| formula | space group | functional | calculated band gap [eV] | experiment |
|---|---|---|---|---|
| calcite-type SrCO$_3$ | #167 | r²SCAN | 5.34 | - |
| SiO$_2$ | #3 | HSE06 | 7.62 | SiO2 (quartz, P3121): band gap = 9.0 eV (approximate) |
| CuTiTaO5 | C2/m | HSE06 | 2.22 | - |
| Zn$_2$Sb$_2$S$_5$ | #32 | r2SCAN+rVV10 | 1.40 | - |
| LiSi$_3$BO$_8$ | #1 | HSE06 | 7.70 | - |
| Hf$_2$O$_3$Se | #11 | r2SCAN+rVV10 | 1.84 | - |
| Ag$_{11}$Mg$_{11}$Fe$_3$AlO$_3$F$_{39}$ | #1 | HSE06 | 2.19 | - |
| InReO$_4$ | #109 | HSE06 | 0.22 | - |